Simulation summary

At the DFT (LDA) level, Cd2MgSe3 in Imm2 shows an atomic volume of 26 Å3/atom.
At the DFT-PBEsol level, AgLaPt2Si2 in P-3m1, No. 164 shows a lowest q = 0 optical phonon frequency ν_opt (minus sign if imaginary) of 73.96 cm-1.
According to HSE06+BSE, GeO4Sr2 in I4/mmm, No. 139 has a refractive index n at 589 nm with electron-hole interaction of 1.982.
According to DFT-PBEsol, RuAu in P-3m1 has a ΘD (elastic) of 274.4 K.
According to DFT-HSE06, RhPd5 in P4/mmm (-2% biaxial strain in the (100) plane) has a lowest q = 0 optical phonon frequency ν_opt (minus sign if imaginary) of 66.22 cm-1.
According to DFT-PBEsol, InSrZn2 in F-43m, No. 216 has an atomic volume of 22 Å3/atom.
According to DFT (LDA), AuIn2Pd2Sb in R-3m, No. 166 has a DOS near EF (about ±0.2 eV) of 0.484 states/eV per atom.
According to DFT-PBEsol, ZnScTlSSe3 in P1 has a bulk modulus B of 27 GPa.